Computed values

With r²SCAN+rVV10, we obtain for a (101)-oriented surface of In3AlSb4 (space group I-42m, tetragonal) (outermost layer In, subsurface Sb, from the bulk band edges) an electron affinity χ of 4.23 eV.
With r²SCAN+rVV10, we obtain for a (001)-oriented surface of AgAlSiSe4 (space group I-4, tetragonal) (outermost layer a half layer of Al, subsurface 2 Se, from the bulk band edges) an electron affinity χ of 3.60 eV.